DFT results

monoclinic SnCO4 (C2/m) was studied in DFT-r2SCAN, where its electron effective mass equals 0.51 m_0. GaAlPAs (P3m1) (-1% biaxial strain in the (0001) plane) was studied in DFT (LDA), where its electron effective mass equals 0.31 m_0.